Simulation summary

surface reaction CHCHCHCHCC* + O* ⟶ CCHCHCHCC* + OH* on the Mo(111) slab; harmonic transition-state theory on r2SCAN+rVV10//rev-vdW-DF2 (remark: the same calculation in rev-vdW-DF2 missed its lab check on barriers); log10 of the forward rate constant in s⁻¹ (200 °C, per site at unit coverages): 6.1; log10 of the forward rate constant in s⁻¹ (300 °C, per site at unit coverages): 7.2; log10 of the forward rate constant in s⁻¹ (400 °C, per site at unit coverages): 8.0; log10 of the backward rate constant in s⁻¹ (300 °C, per site at unit coverages): 7.4
gas-phase dissociative ionization e⁻ + InMe(OAc) → InMe⁺ + OAc + 2 e⁻; B2GP-PLYP-D3(BJ)//ωB97X-D3(BJ) (remark: not checked against measurements); thermochemical threshold energy at 0 K: 10.17 eV
GaInO4Zn (P2/m, monoclinic), Sn–vacancy defect pair (Sn_In–V_O), with its cations ordered, on the In site with 6 O neighbours at a mean 2.19 Å and the O site with 1 Ga + 3 In neighbours at a mean 2.15 Å, net spin 0 μB at charge +3 and 1 μB at charge +2, in a metastable form at charge +2; HSE06 (remark: one charge is never the lowest (negative U); the pair isn't bound at some charges; from an extrapolated curve; such values missed their lab check); relaxation energy (charge +2, from the geometry of charge +3): 0.94 eV
OH-terminated α-cristobalite SiO2(101) bearing 4.9 single Si–OH groups per square nanometer, Hf atom (in C8H14HfNO; bonded to O, N and 5 C, and to O of the surface) of the adsorbed product of the step O-Hf(C5H5)(NMe2)2* + MeOH → O-Hf(C5H5)(NMe2)(OMe)* + HNMe2 (earlier: HfCp(NMe2)3 binds at O-H and loses NMe2 as HNMe2), coverage 0.61 per nm²; HSE06 ΔSCF on r2SCAN+rVV10 geometries (remark: its lab check passed, but had no case like this; its calibration, in a metal, may not carry over; the product may have lower forms; less sure for a transition metal in a compound); core-level Hf 4f7/2 binding energy (from the vacuum level of the adsorbate-free surface, calibrated to one measured line): 21.51 eV
Re(0001) with 1.0×10¹⁴ F/cm² on its terrace, etch step *ReF5 + *F → ReF6(g) (the Re is an adatom, and takes F from the terrace), 1.05 nm² cell; rev-vdW-DF2//r2SCAN+rVV10 (remark: not checked against measurements; a higher saddle may lie on the way); activation barrier: 0.99 eV; reverse barrier (from the adsorbed products): 0.03 eV
diamond cubic Si (Fd-3m), As on Si's site next to interstitial F, charge 0, C3v symmetry; r²SCAN; bond length F-Si (at the defect, 64-site cell): 1.766 Å; net spin moment: 0 μB
gaseous GaEt2; ωB97M-V//PBE0-D3(BJ); ground-state spin multiplicity: 2
bare monoclinic-phase HfO2 (-111) substrate, Mo atom (in F5Mo; bonded to 5 F, and to 2 O of the surface) of the adsorbed product of the step MoF6 → MoF5* + F*, coverage 0.76 per nm²; r2SCAN+rVV10 (remark: the product may have lower forms); shortest bond length Mo-F: 1.84 Å; longest bond length Mo-F: 2.09 Å; shortest bond length Mo-O (to the surface): 1.65 Å; longest bond length Mo-O (to the surface): 2.27 Å; height above the adsorbate-free surface's top heavy atom: 1.6 Å
CPV3 (Cmcm, orthorhombic), r2SCAN structure, axes a < c < b; r2SCAN + Boltzmann transport with a constant relaxation time (remark: this method missed its lab check on Hall coefficients for a constant mean free path; so anisotropic that a polycrystal's value can lie far from the mean); ordinary weak-field Hall coefficient at 295 K (negative if electron-like) (field along a): -4.28 ×10⁻¹⁰ m³/C; ordinary weak-field Hall coefficient at 295 K (negative if electron-like) (field along b): -1.81 ×10⁻¹⁰ m³/C; ordinary weak-field Hall coefficient at 295 K (negative if electron-like) (field along c): -1.67 ×10⁻¹⁰ m³/C; ordinary weak-field Hall coefficient at 295 K (negative if electron-like) (averaged over directions): -2.59 ×10⁻¹⁰ m³/C
a-In–Ga–Zn–O with cation ratio In:Ga:Zn = 2:1:1, Ga atom (bonded to 5 O; 3.88 Å from the defect) at an O vacancy holding two H (charge +2; as one H on metal and a hydroxyl; the missing O was bonded to 1 In, 1 Ga and 2 Zn; nearest metals In at 1.8 Å, Zn at 2.0 Å, Zn at 2.2 Å, Ga at 2.4 Å and Zn at 3.6 Å); r²SCAN (remark: not checked against measurements; a learned potential made the glass; without the cell's charged background, about 0.2 eV higher per unit of positive charge; with the core hole its sign may differ); initial-state Ga 1s binding-energy shift (relative to its element's mean in the defect-free film): 0.06 eV; initial-state Ga 1s binding-energy shift (relative to the same atom without the defect): 0.15 eV
surface reaction CCHCHCHCCH2CH2CO* + O* ⟶ CCHCHCHCCHCH2CO* + OH* on the Rh(211) slab; optB88-vdW//rev-vdW-DF2 (remark: not checked against measurements); reaction energy (each species adsorbed separately): -0.50 eV
Ge(100)-(2×1):H,OH (one of each per dimer, OH at the same end of every dimer in a row), band of the bend of GeH bonded to three Ge (the lower in wavenumber of 2 such; one mode per cell) at the reacting site after the step O-H* + Hf(NMe2)4 → O-Hf(NMe2)3* + HNMe2, 1.3 nm² cell; PBEsol (remark: not checked against measurements; the product may have lower forms; rough, from few k-points); infrared intensity (per cell, summed over both in-plane directions): 280 km/mol
α-phase Al2O3(0001) surface after hydroxylation, with an areal density of bridging OH of 15.3 nm⁻², reaction O-AlMe2* + H2O → O-AlMe(OH)* + CH4 (co-reactant's ligand exchange; following O-H* + AlMe3 → O-AlMe2* + CH4; the grafted Al is bonded to one O and one OH of the surface), 1.37 nm² cell; r2SCAN+rVV10; H-C distance at the transition state (a bond that the reaction forms): 1.52 Å; Al-O distance at the transition state (a bond that the reaction forms): 1.93 Å; O-H distance at the transition state (a bond that the reaction breaks): 1.15 Å; Al-C distance at the transition state (a bond that the reaction breaks): 2.28 Å; lower bound on the transition state's imaginary frequency: 891 cm-1
surface reaction WO2Cl2* + Al* ⟶ WO2Cl* + AlCl* on the W(110) slab; r2SCAN+rVV10//rev-vdW-DF2 (remark: this method puts whole depositions too far uphill; a pose with a barely broken bond is lower); reaction energy (each species adsorbed separately): -0.58 eV
interstitial H near the interface of SiO2 on the polar faces of 4H-SiC, 0.3 Å into the amorphous SiO2 from interface 2, the C face, (000-1), of 4H-SiC against SiO2, bonded to 1 C + 1 Si at charge +1, bonded to 1 Si at charge -1; HSE06 (remark: one site in one model); net spin moment (charge state 0): 1 μB; length of the H atom's shortest bond, to C (charge state 0): 1.085 Å; intrinsic atomic orbital (IAO) charge of the H atom (charge state 0): 0.19 e; largest Hirshfeld spin of one atom, on Si (charge state 0): 0.64 μB
single S dopant replacing a host atom 2.3 Å under the Pd(111) surface, S relaxes off the site; rev-vdW-DF2; height of S above the clean surface's top atoms: -1.55 Å; displacement of S from the lattice site: 0.89 Å; distance from S to the nearest Pd: 2.25 Å; Bader charge of S: -0.04 e; largest displacement of a host atom: 0.38 Å
an isolated pair of neutral Cl and Co atoms, lowest electronic state found, relative to the separate atoms; scalar-relativistic LDA (remark: not checked against measurements); interaction energy (1.1 Å apart): 32.52 eV; interaction energy (1.2 Å apart): 18.76 eV; interaction energy (1.3 Å apart): 9.817 eV; interaction energy (1.4 Å apart): 3.982 eV; interaction energy (1.5 Å apart): 0.243 eV; interaction energy (1.6 Å apart): -2.077 eV
Si dangling bond (backed by three O) with added OH near the interface of SiO2 on Si(001), 3.1 Å into the amorphous SiO2 from interface 1; HSE06 (remark: one site in one model); net spin moment (charge state 0): 0.00 μB
GaN(0001) with 75% of the surface Ga atoms terminated by OH and 25% by H2O, after replacement of 2.9 OH/nm² with Cl, 1.05 nm² cell; HSE06//r2SCAN+rVV10 (remark: the polar slab has an unscreened field; the starting surface has a lower form); shift of the vacuum level from the unmodified surface (against the potential deep in the slab): 0.41 eV
interstitial O at the coincidence interface of B20 CoSi(001) with Ti-terminated TiN(111), one solute atom per 1.15 nm², matched at 6:15 surface cells, rotated by 0°, TiN strained by 1.5% and -2.4%; RPBE (remark: not checked against measurements; an idealized interface, with no sites tried inside the TiN; the interface was relaxed in a higher electronic state); segregation energy from an interstitial site in bulk CoSi (negative if bound) (most stable site): -3.76 eV
gaseous IrF3(NH2), name: amidotrifluoroiridium; r2SCAN-D4//ωB97X-D3(BJ) (remark: not checked against measurements; a ground state's spin is unsure); adiabatic ionization energy: 9.98 eV
a free-standing (001) film of 6 cation layers cut from monoclinic (P21/c) HfO2, 2×1 cell, bare, doped with 1 Al for Hf and 1 interstitial H per 53 Å² cell, dopants in the middle layers; r2SCAN+rVV10 (remark: not checked against measurements); mean effective coordination number of Al: 5.6; mean bond length of Al: 1.934 Å; mean Bader charge of Al: 2.52 e; shortest distance from Al to H: 2.30 Å; mean change in the bond vectors far from the dopants: 0.02 Å
Co(0001)-supported Ru2 cluster, lowest flat-lying form; RPBE; shortest Ru-Ru distance within the cluster: 2.52 Å; shortest distance to a surface Co atom: 2.38 Å; net Bader charge on the cluster: -0.23 e; net Hirshfeld spin moment on the cluster: 3.5 μB; adhesion energy against the free cluster frozen in this shape (positive if bound): 6.07 eV
surface reaction SiF2I* → SiFI* + F* on the Si-terminated MnP-type RhSi(011) surface (axes b < a < c); RPBE//rev-vdW-DF2 (remark: not checked against measurements); reaction energy (each species adsorbed separately): -0.45 eV